DFT results

When Ti2HfCN2 (space group I4/mmm) is calculated with r2SCAN+D3(BJ), the formation energy per atom is -1.67 eV per atom.
We ran DFT-LDA on CuYLaS4 (space group #107) (remark: doubtful: it includes the strain energy of another functional's geometry) and found that its formation energy per atom is -1.65 eV per atom.
We ran GGA-PBE on Zr9Mn7Tl2In12 (space group Fm-3m) and found that its formation energy per atom is -0.12 eV per atom.
When Fe6CoPd5 (space group P4/mmm) is calculated with MACE-MPA-0 (machine-learned potential), the formation energy per atom is -0.02 eV per atom.
We ran PET-OMat-S (machine-learned potential) on CrNbW2N4 (space group #156) and found that its formation energy per atom is -0.55 eV per atom.
When SnNbBa2O6 (space group #123) is calculated with GGA-PBE, the formation energy per atom is -2.51 eV per atom.
We ran PBE+D3(BJ) on MgCuPCl (space group R3m) and found that its formation energy per atom is -0.67 eV per atom.
When GeSi3 (space group P-4m2) is calculated with r²SCAN, the formation energy per atom is 0.01 eV per atom.
We ran vdW-DF2 on WVN2 (space group #194) (remark: doubtful: it includes the strain energy of another functional's geometry) and found that its formation energy per atom is -0.79 eV per atom.
When alpha-GeSe (space group #62) is calculated with SCAN (remark: doubtful: it includes the strain energy of another functional's geometry), the formation energy per atom is -0.18 eV per atom. Experimentally, it has a formation enthalpy of -50.3 kJ/mol (298.15 K).
We ran SevenNet-l3i5 (machine-learned potential) on Sn4GeSiO8 (space group #156) and found that its formation energy per atom is -1.43 eV per atom.
When SnCdAgMg (space group #216) is calculated with PET-OMAD-S (machine-learned potential), the formation energy per atom is -0.02 eV per atom.